Computed values

ordered Ge$_{2.5}$Si$_{0.5}$N$_4$ [F$\bar{4}$3m], +3% uniaxial deformation along [111]
functional: PET-OMat-S (machine-learned potential)
strain energy per atom: 13.63 meV per atom
applied uniaxial stress (σ > 0 for tension): 14.53 GPa

sinoite (Si$_2$N$_2$O), +1% equibiaxial strain in (001)
functional: PBE+D3(BJ)
strain energy per atom: 1.875 meV per atom
average of the two in-plane principal stresses (tension taken as positive): 2.525 GPa

silver chromium oxide AgCrO$_2$ [C2/m], -3% biaxial strain parallel to (100), zero out-of-plane strain
functional: MACE-MPA-0 (machine-learned potential)
remark: doubtful
strain energy per atom: 31.38 meV per atom
average of the two in-plane principal stresses (tension taken as positive): -14.01 GPa

tetragonal CaTiO$_3$, +2% biaxial strain parallel to (001), zero out-of-plane strain
functional: rigid-ion Morse (force field)
strain energy per atom: 10.28 meV per atom
average of the two in-plane principal stresses (tension taken as positive): 6.929 GPa

calcite-type VBO$_3$ [R$\bar{3}$c], -1% equibiaxial strain in (0001)
functional: MACE-MPA-0 (machine-learned potential)
strain energy per atom: 2.531 meV per atom
average of the two in-plane principal stresses (tension taken as positive): -4.362 GPa

B2 MgAg, +1.5% equibiaxial strain in (111)
functional: EAM (force field)
strain energy per atom: 4.253 meV per atom
average of the two in-plane principal stresses (tension taken as positive): 2.245 GPa

ordered Sn$_{0.5}$Ge$_{0.5}$O$_2$ [Cmmm], +2% equibiaxial strain in (001)
functional: GGA-PBEsol
strain energy per atom: 7.893 meV per atom
average of the two in-plane principal stresses (tension taken as positive): 5.991 GPa

Li$_3$Ag$_3$Sn$_2$ intermetallic [Pmm2], -4.5% biaxial strain parallel to (001), zero out-of-plane strain
functional: SevenNet-0 (machine-learned potential)
strain energy per atom: 30.41 meV per atom
average of the two in-plane principal stresses (tension taken as positive): -6.767 GPa

tungsten ruthenium oxide WRuO$_4$ [Cmmm], -3% equibiaxial strain in (010)
functional: GGA-PBE
remark: doubtful
strain energy per atom: 43.75 meV per atom

NbP [I41md], +3% uniaxial strain along [001]
functional: GGA-PBEsol
strain energy per atom: 7.086 meV per atom
applied uniaxial stress (σ > 0 for tension): 5.236 GPa

CoCu intermetallic [P$\bar{6}$m2], -0.8% equibiaxial strain in (11$\bar{2}$0)
functional: MEAM (force field)
strain energy per atom: 1.337 meV per atom
average of the two in-plane principal stresses (tension taken as positive): -2.305 GPa

CsGaS$_2$-mC16, +2.4% biaxial strain parallel to (001), zero out-of-plane strain
functional: LDA
remark: doubtful: it includes the strain energy of another functional's geometry
strain energy per atom: 20.81 meV per atom

VMn [Pm-3m], +5.4% shear strain between [001] and [110]
functional: SevenNet-0 (machine-learned potential)
strain energy per atom: -1.041 meV per atom
shearing stress (τ): -0.517 GPa

IrCo$_4$Ni$_2$ intermetallic [Cm], +1.8% [100]/[010] shear strain
functional: PET-OMat-S (machine-learned potential)
strain energy per atom: 0.908 meV per atom
shearing stress (τ): 1.400 GPa

B20 CoSi [P213], +3.6% biaxial strain in the (001) plane, other dimensions held
functional: GGA-PBEsol
strain energy per atom: 42.29 meV per atom
average of the two in-plane principal stresses (tension taken as positive): 16.26 GPa

Rb$_4$HCl$_3$ [P4/mmm], -1% equibiaxial strain in (100)
functional: GGA-PBE
strain energy per atom: 1.048 meV per atom
average of the two in-plane principal stresses (tension taken as positive): -0.270 GPa

cadmium tin oxide CdSn$_5$O$_6$ [Cm], +0.75% uniaxial deformation along [100]
functional: PBE+D3(BJ)
strain energy per atom: 0.196 meV per atom
applied uniaxial stress (σ > 0 for tension): 0.577 GPa

high-temperature tetragonal La$_2$CuO$_4$, +1% uniaxial deformation along [001]
functional: PET-MAD-S 1.6 (machine-learned potential)
strain energy per atom: 0.865 meV per atom
applied uniaxial stress (σ > 0 for tension): 2.093 GPa

Nb$_2$W$_2$S$_7$Se [P3m1], +1.5% uniaxial deformation along [1$\bar{1}$00]
functional: PBE+D3(BJ)
strain energy per atom: 2.219 meV per atom
applied uniaxial stress (σ > 0 for tension): 2.768 GPa

SnGeBi$_2$Te$_5$ [R3m], +2.4% biaxial strain parallel to (0001), zero out-of-plane strain
functional: rev-vdW-DF2
strain energy per atom: 8.943 meV per atom
average of the two in-plane principal stresses (tension taken as positive): 1.774 GPa

tin platinum sulfide SnPtS$_4$ [P2/m], -0.75% equibiaxial strain in (001)
functional: MACE-MPA-0+D3(BJ) (machine-learned potential)
strain energy per atom: 0.709 meV per atom
average of the two in-plane principal stresses (tension taken as positive): -0.747 GPa

BaSb$_2$O$_6$ [P$\bar{3}$1m], +1.2% equibiaxial strain in (0001)
functional: CHGNet 0.3.0 (machine-learned potential)
strain energy per atom: 2.179 meV per atom
average of the two in-plane principal stresses (tension taken as positive): 1.820 GPa

Ga$_5$Al$_3$As$_2$Sb$_6$ [Pm], +1.6% uniaxial deformation along [010]
functional: PET-OMat-S+D3(BJ) (machine-learned potential)
strain energy per atom: 1.660 meV per atom
applied uniaxial stress (σ > 0 for tension): 1.196 GPa

tin selenide SnSe, sheet, ε$_{biax}$ = +1.5% in plane
functional: GGA-PBEsol
strain energy per atom: 3.667 meV per atom
average in-plane stress (tensile positive): 0.936 N/m

rubidium copper titanium nitride RbCuTiN$_2$ [P$\bar{4}$m2], +1.6% biaxial strain parallel to (110), zero out-of-plane strain
functional: GGA-PBEsol
strain energy per atom: 4.675 meV per atom
average of the two in-plane principal stresses (tension taken as positive): 2.901 GPa

barium strontium titanium oxide BaSrTi$_2$O$_6$ [Cm], +4.5% [100]/[010] shear strain
functional: r²SCAN
strain energy per atom: 3.741 meV per atom
shearing stress (τ): 2.506 GPa

molybdenum indium selenide Mo$_3$InSe$_3$ [P6$_3$/m], +1.5% uniaxial deformation along [11$\bar{2}$0]
functional: LDA
strain energy per atom: 0.501 meV per atom
applied uniaxial stress (σ > 0 for tension): 0.518 GPa

cobalt palladium fluoride CoPdF$_4$ [Cmmm], +1% equibiaxial strain in (001)
functional: CHGNet 0.3.0 (machine-learned potential)
strain energy per atom: 0.554 meV per atom
average of the two in-plane principal stresses (tension taken as positive): 0.720 GPa

Sm$_2$YCdZn$_4$ intermetallic [R$\bar{3}$m], -1% uniaxial deformation along [0001]
functional: PET-OMat-S (machine-learned potential)
strain energy per atom: 0.566 meV per atom
applied uniaxial stress (σ > 0 for tension): -0.844 GPa

barium yttrium gallium telluride Ba$_2$YGaTe$_5$ [Cmc2$_1$], -2.4% uniaxial deformation along [001]
functional: CHGNet 0.3.0+D3(BJ) (machine-learned potential)
strain energy per atom: 0.558 meV per atom
applied uniaxial stress (σ > 0 for tension): -0.201 GPa

Ni$_3$Al$_4$ intermetallic [C2/m], +1.2% equibiaxial strain in (100)
functional: EAM (force field)
strain energy per atom: 2.272 meV per atom
average of the two in-plane principal stresses (tension taken as positive): 2.119 GPa

NaInBr4 [P3m1], -1.5% uniaxial strain along [11-20]
functional: optB88-vdW
strain energy per atom: 0.309 meV per atom
applied uniaxial stress (σ > 0 for tension): -0.266 GPa